{"compound": "amorphous In-Ga-Zn oxide (In:Ga:Zn = 2:3:1)", "system": "O atom (bonded to 2 Ga and 1 Zn; 2.74 Å from the defect) at an O vacancy (charge 0; the missing O was bonded to 1 In and 2 Ga; nearest metals In at 1.4 Å, Ga at 2.0 Å, Ga at 2.5 Å, Zn at 3.5 Å and Ga at 3.5 Å)", "method": "LAK on r2SCAN geometries", "remark": "such values missed their lab check; a learned potential made the glass", "¹⁷O quadrupole coupling C_Q (eQV_zz/h) [MHz]": 4.28}
{"compound": "Si(100)-(2×1) surface with every surface dimer terminated by one H per atom", "system": "etch step (*Si)2Si(OH)2 + H2O(g) + NH3(g) → (*Si)Si(OH)3 + *SiH + NH3(g) (H2O breaking the Si-Si back bond, with NH3 as the proton's relay; once the site has reacted with 1 H2O), A = 1.18 nm² per surface cell", "method": "r2SCAN+rVV10", "Si-O distance of the newly formed bond in the product [Å]": 1.64, "Si-H distance of the newly formed bond in the product [Å]": 1.49}
{"compound": "aqueous-phase H3PO4 attack cleaving the Sn–N linkage of the Sn(OH)3-NHSn(OH)3 cluster representing an oxidized tin nitride surface", "system": "3 extra explicit H2O, [etchant] = 1 M, incoming ligand coordinates to the metal first", "method": "ωB97M-V/C-PCM//B3LYP-D4", "remark": "this method missed its lab check; the change with temperature is unreliable; rough, as its top isn't a saddle; the metal has fewer neighbors than in many solids, so may react far more easily than its film; the metal may hold too few waters; ωB97M-V's barriers on metals are below measured ones; forms with a further bridge, which can be much lower, were left out", "lg(k/s⁻¹) per bond from Eyring theory at 80 °C and c(etchant) = 1 mol/L": 4.3, "lg(k/s⁻¹) per bond from Eyring theory at 160 °C and c(etchant) = 1 mol/L": 6.0}
{"compound": "dissociation of adsorbed CH2CC into adsorbed CHCC and H on the Ni/Si-terminated NiSi(111) surface", "method": "rev-vdW-DF2", "TS C···H distance (bond cleavage) [Å]": 1.84, "modulus of the imaginary harmonic frequency of the transition structure on a rigid slab [cm⁻¹]": 798, "q_Bader(ads) at the TS [e]": -2.85, "ΔZPE‡ (forward) [eV]": -0.15}
{"compound": "amorphous In-Ga oxide (In:Ga = 1:1)", "system": "Ga atom (bonded to 5 O; 3.53 Å from the defect) at interstitial H (charge -1; as H on metal; nearest metals In at 1.9 Å, In at 2.0 Å, Ga at 2.6 Å, In at 2.9 Å and Ga at 3.4 Å)", "method": "HSE06 on r2SCAN geometries", "remark": "such values missed their lab check; a learned potential made the glass; usually not the lowest form at this charge; includes a lasting rearrangement of the glass", "quadrupole interaction constant C_Q of the ⁷¹Ga nucleus [MHz]": -19.8}
{"compound": "perovskite polymorph of NaTaO3", "system": "single-domain Pnma film, (001) epitaxy, isotropic in-plane strain -2%, pseudocubic b ≥ a, lattice vectors held fixed, 0 K", "method": "LDA", "remark": "the same calculation in r2SCAN+rVV10 missed its lab check; the soft mode is very sensitive to the pseudopotentials", "large-signal out-of-plane permittivity over ±1 MV/cm": 185, "out-of-plane polarization change ΔP⊥ under an applied field of 1 MV/cm [μC/cm²]": 16.27, "energy density ∫E dP on charging to 1 MV/cm along the surface normal [J/cm³]": 5.92}
{"compound": "gaseous trichloro(methyl)silane (SiMeCl3)", "system": "Cl atom (bonded to Si; one of 3 alike), isolated molecule", "method": "HSE06 ΔSCF on r2SCAN+rVV10 geometries", "Cl 2p3/2 binding energy (referenced to the vacuum level, calibrated to one measured line) [eV]": 206.27, "Cl 2p3/2 binding energy shift relative to Cl bonded to H in gas-phase HCl [eV]": -1.12}
{"compound": "chlorine at the coincidence-lattice interface of copper (111) with the nitrogen-terminated (0001) face of WC-type TaN", "system": "1 solute per 0.66 nm², 4:3 surface unit cell match, twist angle 30°, TaN strain -0.6% and -0.6%", "method": "RPBE", "remark": "the same calculation in r2SCAN missed its lab check; an idealized interface, with no sites tried inside the TaN; the fracture surfaces are metastable", "Rice-Wang strengthening energy per solute atom (positive = strengthening, negative = embrittling), solute remaining on the Cu surface [eV]": -2.99}
{"compound": "W(110) surface carrying 21.2 adsorbed oxygen atoms per nm², with no termination before adsorption", "system": "A = 0.85 nm² per surface cell", "method": "r2SCAN+rVV10", "remark": "a rebuilt layer, which a real surface needn't reach; from a provisional projection; this coverage is unstable against its neighbours, or a lower structure was missed", "mean ICOHP per O–W bond, added O with 3 W neighbours [eV]": -4.30, "⟨ICOBI⟩(O–W), added O, CN_W = 3": 0.53}
{"compound": "w-aluminium nitride", "system": "V_N-Si_Al, charge 0, atom: Si with 3 N at 1.82 to 1.85 Å, part of the defect", "method": "HSE06 ΔSCF on r2SCAN geometries", "remark": "such values missed their lab check; the frozen core may make Si's shifts 10 to 20% too large", "Si 2p core-level binding energy shift relative to substitutional Si on the Al site in charge state +1 [eV]": -2.23}
{"compound": "amorphous 1:1:2 indium-gallium-zinc oxide", "system": "Ga atom (with a share of the trapped electrons; neighbours O at 1.91, 1.91 and 2.02 Å; nearest metal In at 2.86 Å; 1.4 Å from the defect) at an O vacancy (charge 0; the missing O was bonded to 1 In, 1 Ga and 1 Zn; nearest metals Ga at 1.4 Å, In at 1.8 Å, Zn at 2.4 Å, Zn at 3.2 Å and Zn at 3.3 Å)", "method": "r²SCAN", "remark": "such values missed their lab check; a learned potential made the glass", "quadrupole interaction constant C_Q of the ⁷¹Ga nucleus [MHz]": -22.4, "EFG asymmetry parameter η": 0.74}
{"compound": "gas-phase reaction TaBr5 + HI → TaBr4I + HBr", "method": "transition-state theory with Eckart tunneling on ωB97M-V//ωB97X-D3(BJ)", "remark": "this method missed its lab check on rates", "log10 of the bimolecular rate constant in cm³/(molecule·s) at 100 °C (high-pressure limit)": -17.7, "log10 of the bimolecular rate constant in cm³/(molecule·s) at 200 °C (high-pressure limit)": -16.8, "log10 of the bimolecular rate constant in cm³/(molecule·s) at 300 °C (high-pressure limit)": -16.1, "log10 of the bimolecular rate constant in cm³/(molecule·s) at 400 °C (high-pressure limit)": -15.7}
{"compound": "ruthenium metal", "space_group": "P63/mmc, hexagonal", "system": "Ni dissolved", "method": "RPBE on r2SCAN geometries", "remark": "the same calculation in r2SCAN missed its lab check on differences between solutes", "activation energy for vacancy-mediated diffusion at equilibrium, referenced to the most stable site [eV]": 4.42}
{"compound": "gas-phase dissociative electron attachment e⁻ + Zr(MeCp)2(OMe) → Zr(MeCp)2⁻ + OCH3", "method": "PBE0-D3(BJ)//ωB97X-D3(BJ)", "remark": "not checked against measurements", "thermodynamic threshold (T = 0 K) [eV]": 4.17}
{"compound": "SiH3⁻ loss from Al(SiH3)Cl2⁻ to form AlCl2 in the gas phase", "method": "ωB97M-V//ωB97X-D3(BJ)", "remark": "not checked against measurements", "dissociation energy at 0 K [eV]": 2.74}
{"compound": "adsorbed CH3CHCHCCH on Mo(321)", "method": "detailed balance with unit sticking on optB88-vdW//rev-vdW-DF2", "remark": "the same calculation in rev-vdW-DF2 missed its lab check on binding energies", "log10 k_des (s⁻¹) at 200 °C": -26.7, "log10 k_des (s⁻¹) at 300 °C": -18.6, "log10 k_des (s⁻¹) at 400 °C": -12.9}